1. TiO2 (P63/mmc): GW (G₀W₀@HSE06) calculated energy gap 6.40 eV; vs observed: TiO2 (phase not stated): band gap = 3.0 eV (bulk)
2. Ni9PdMn2 (P4/mmm): TM (remark: doubtful: it includes the strain energy of another functional's geometry) formation energy per atom -0.07 eV atom⁻¹
3. Sr2GeNAs (P21/m), (010)-oriented surface, 3.9 Å film: r2SCAN meta-GGA E_vac − E_VBM 3.65 eV
4. TiCu3 (Fm-3m): r2SCAN meta-GGA density of states N(E) averaged over approximately E_F ± 0.4 eV 0.665 states/eV per atom
5. Ba2SrTeO6 (R-3), Rb substituting for Sr, 1 in 4: PBE0 calculated widest band gap in the vicinity of the Fermi level 4.754 eV, net μ_spin per cell 1 Bohr magnetons, largest local magnetic moment (spin contribution) 0.084 Bohr magnetons
6. Li3PTe4 (Pmn21): r2SCAN meta-GGA formation energy per atom -0.58 eV atom⁻¹
7. V5Ge (Cmmm), (100)-oriented surface, 6.2 Å film: BLYP (remark: doubtful: it includes the strain energy of another functional's geometry) γ_surf 1.87 J m-2
8. Ga2VNb3C2 (P3m1): r2SCAN meta-GGA density of states N(E) averaged over approximately E_F ± 0.4 eV 0.442 states/eV per atom